First-principles data

r2SCAN meta-GGA gives infinite-layer CuSrO₂ a net magnetization of 0.0 μB/atom.

HSE06 hybrid DFT predicts that calcite-type MnCO₃ has a maximum local moment m_max of 4.33 μB, a spontaneous magnetization of 0.00 T and an energy gain of the FM state over the most stable alternative spin configuration of -13 meV per magnetic atom. In experiments on MnCO3 (R-3c), the ordered moment is 5 μB (calcite, for Mn).

r2SCAN meta-GGA predicts that rhombohedral MgBiO₃ (#146) has a ρ_calc of 7.41 g/cm3, an energy relative to the most stable decomposition products of 76 meV atom⁻¹ and an atomization energy per atom of 4.28 eV per atom.

r2SCAN+rVV10 predicts that orthorhombic CaB₂C₄ (#38) has an average volume per atom of 11 Å3/atom.

r2SCAN meta-GGA gives tetragonal Al₄₇RuSc₁₆ (#139) a net magnetization of 0.0 μB/atom.

derived from r2SCAN, and from the RPA on the lowest face (on RPBE's orbitals, with r2SCAN's relaxation) gives tetragonal ZrGeSb (#129) a Rice–Thomson ratio μb/γ (b = atomic spacing, γ = RPA surface energy) of 19.9.

r2SCAN+rVV10 predicts that Y4OsTe (Pnma) has an average volume per atom of 26 Å3/atom.

r2SCAN, for its lowest face gives CaHf4N5 (R-3m) a specific surface energy of 1.45 J m⁻² and a work function of 1.93 eV.

DFT (PBEsol) gives the (10-17) surface of La2N (R-3m) a surface energy of 0.7 J m⁻².

r2SCAN meta-GGA predicts that trigonal ordered Hf₀.₂₅Zr₀.₇₅N (#164) has a net magnetization of 0.0 μB/atom.

G₀W₀@r2SCAN (with r2SCAN's spin-orbit coupling added) gives YInO3 (P63cm) a calculated smallest direct gap from G0W0 with spin-orbit coupling of 4.32 eV and a calculated difference between the direct and fundamental band gaps (G0W0+SOC) of 0.31 eV.

HSE06 hybrid DFT gives monoclinic Nb₂BaCs₂O₇ (#12) a calculated minimum direct energy gap of 3.89 eV and a calculated band gap with SOC of 3.41 eV.

r2SCANh gives monoclinic Nb₃BiO₉ (#4) (no spin) a calculated minimum direct energy gap of 3.79 eV and a ρ_calc of 6.20 g/cm3.

HSE06+D3 predicts that hexagonal SnNaN (#186) has a net magnetization of 0.0 μB/atom.

r2SCAN meta-GGA predicts that a tetragonal Sn₂Ni₂NbSc(103) slab (#122) (no spin) has a surface energy of 2.1 J m⁻².

HSE06 hybrid DFT gives monoclinic InCuTeS (#9) a calculated minimum direct energy gap of 1.09 eV and a calculated band gap with SOC of 0.97 eV.